DFT results

| crystal | system | functional | remark | harmonic frequency ω [cm-1] | ν̃_harm with H replaced by ²H [cm-1] |
|---|---|---|---|---|---|
| α-cristobalite SiO2(101) with 4.9 single silanols per nm² | band of the Mo-Cl stretch of Cl bonded to Mo (mixed with the skeletal bend at Mo bonded to three Cl and two O; one mode per cell) at the reacting site before the step O-MoOCl3* + H2S → O-MoOCl2(SH)* + HCl (earlier: MoOCl4 binds at O-H and loses Cl as HCl), 1.6 nm² cell | r²SCAN+rVV10 | such values missed their lab check in r2SCAN+rVV10; less sure, as it couples to atoms that were held | 323 | 322 |